Computed values

Compound  System  Theory  Remark  Result
Al(CH3)2 adsorbed on Al-terminated RuAl(100) precovered with 1.9 dmbd per nm²  1.61 nm² cell, dmbd: 2,3-dimethylbutadiene  rev-vdW-DF2  the program warned about an electronic state  net Bader charge on the adsorbate 0.47 e; work function change on adsorption -0.09 eV; highest harmonic wavenumber of the adsorbate 3022 cm-1
CH3CHOH adsorbed on Ru(0001) precovered with 11.8 F per nm²  1.02 nm² cell  rev-vdW-DF2  includes a transfer of charge that depends on the cell, and is probably overstated  net Bader charge on the adsorbate 0.86 e; work function change on adsorption -1.89 eV; highest harmonic wavenumber of the adsorbate 3079 cm-1
Rh(cyclo[CCHCHCHCH])(cod) adsorbed on Rh(100)  cod: 1,5-cyclooctadiene  rev-vdW-DF2  an adsorbate's ring lies on the surface, and has nearly left its metal  net Bader charge on the adsorbate -0.12 e; work function change on adsorption (one adsorbate per 1.82 nm²) -1.07 eV; highest harmonic wavenumber of the adsorbate 3112 cm-1
C adatom on Mo(110) precovered with 10.7 F atoms per nm²  in-plane cell area 1.12 nm²  rev-vdW-DF2  the layer has a lower arrangement that the search missed  net Bader charge on the adsorbate -1.35 e; work function change on adsorption 0.03 eV; highest harmonic wavenumber of the adsorbate 808 cm-1
atomic Cl adsorbed on Ru/Si-terminated CsCl-type RuSi(110) precovered with 14.4 F per nm²  0.97 nm² cell  rev-vdW-DF2  the surface itself rearranges; the layer rearranges into a lower form than its reference; an adsorbed state may be short-lived; the layer has a lower arrangement that the search missed; the search may have missed a lower arrangement of the layer; may include a further rebuilding of the surface; the layer is metastable  net Bader charge on the adsorbate -0.32 e; work function change on adsorption -0.16 eV; highest harmonic wavenumber of the adsorbate 287 cm-1